WC-type molybdenum monocarbide, (11-20) slab, 10.2-Å-thick slab; LDA (VWN); average DOS within approximately ±0.2 eV of the Fermi level 0.450 states/eV per atom
α-NiS in P63/mmc, (10-10) surface, 5.9 Å film; DFT-LDA; average DOS within approximately ±0.2 eV of the Fermi level 0.605 states/eV per atom
tetragonal moly disilicide, (001) slab, 7.8-Å-thick slab; rVV10; average DOS within approximately ±0.2 eV of the Fermi level 0.471 states/eV per atom
In2GaNAs2 in Imm2, No. 44; PBE+D4; average DOS within approximately ±0.2 eV of the Fermi level 0.106 states/eV per atom
D023 hafnium trialuminide, (100) slab, 9.8-Å-thick slab; DFT-LDA; average DOS within approximately ±0.2 eV of the Fermi level 0.380 states/eV per atom
intermetallic TaWMo in P3m1, No. 156, (11-20) slab, 9.1-Å-thick slab; DFT (PBEsol); average DOS within approximately ±0.2 eV of the Fermi level 0.732 states/eV per atom
NbMoS2Se2 in Pm, sheet, 1 layer; PBE+D3(BJ); average DOS within approximately ±0.2 eV of the Fermi level 0.458 states/eV per atom
ordered W0.5Mo0.5 in Cmme, No. 67; DFT (r2SCAN); average DOS within approximately ±0.2 eV of the Fermi level 0.488 states/eV per atom; avg. Fermi velocity vF 7.902 10⁵ m/s
ZrSiC2 in Pmc21, No. 26, (010) slab, 12.5-Å-thick slab; DFT (PBE) (remark: doubtful: the average over energy may be far from the value at the Fermi level itself, and can even change the other way); average DOS within approximately ±0.2 eV of the Fermi level 0.044 states/eV per atom
ordered Mg0.5Zn0.5Se in P4/mmm, No. 123, (110) slab, 13.6-Å-thick slab; DFT (r2SCAN) (remark: doubtful); average DOS within approximately ±0.2 eV of the Fermi level 0.051 states/eV per atom
TiCuAl4 in P4/nmm, (100) surface, 8.0 Å film; DFT (PBE); average DOS within approximately ±0.2 eV of the Fermi level 0.517 states/eV per atom
Rh in Fm-3m, (111) surface, 10.9 Å film; vdW-DF-C09; average DOS within approximately ±0.2 eV of the Fermi level 1.557 states/eV per atom
tetragonal tungsten silicide; revPBE; average DOS within approximately ±0.2 eV of the Fermi level 0.083 states/eV per atom
MoPt2-type VPt2; DFT (PBE); average DOS within approximately ±0.2 eV of the Fermi level 0.716 states/eV per atom; avg. Fermi velocity vF 4.480 10⁵ m/s
bcc elemental iron, (111) slab, 4.9-Å-thick slab; PW91; average DOS within approximately ±0.2 eV of the Fermi level 0.951 states/eV per atom; spin polarization around the Fermi energy -67.54 %; largest on-site spin moment 3.057 μ_B
Au (gold); DFT (PBEsol); average DOS within approximately ±0.2 eV of the Fermi level 0.284 states/eV per atom; avg. Fermi velocity vF 13.36 10⁵ m/s
Nb (niobium metal); DFT-LDA; average DOS within approximately ±0.2 eV of the Fermi level 1.459 states/eV per atom; avg. Fermi velocity vF 5.807 10⁵ m/s
WSiC2 in R3m, No. 160; DFT (r2SCAN); average DOS within approximately ±0.2 eV of the Fermi level 0.386 states/eV per atom; avg. Fermi velocity vF 3.411 10⁵ m/s
intermetallic Cu2Al3 in P-3m1, No. 164, (0001) slab, 10.1-Å-thick slab; DFT (PBEsol); average DOS within approximately ±0.2 eV of the Fermi level 0.425 states/eV per atom
intermetallic AgInSn in Amm2, No. 38, (010) slab, 5.2-Å-thick slab; DFT (r2SCAN); average DOS within approximately ±0.2 eV of the Fermi level 0.464 states/eV per atom
pyrite-type platinum dibismuthide, (001) slab, 10.1-Å-thick slab; rev-vdW-DF2; average DOS within approximately ±0.2 eV of the Fermi level 0.419 states/eV per atom
PdNiGeSi in Pmm2, (110) surface, 9.4 Å film; DFT (r2SCAN); average DOS within approximately ±0.2 eV of the Fermi level 0.270 states/eV per atom
MnP-type nickel monosilicide in Pnma, No. 62, (001) slab, 8.4-Å-thick slab; DFT-LDA; average DOS within approximately ±0.2 eV of the Fermi level 0.506 states/eV per atom
HfVS4 in C2/m, sheet, 2 layers; DFT (r2SCAN); average DOS within approximately ±0.2 eV of the Fermi level 0.292 states/eV per atom; spin polarization around the Fermi energy 93.39 %; largest on-site spin moment 1.116 μ_B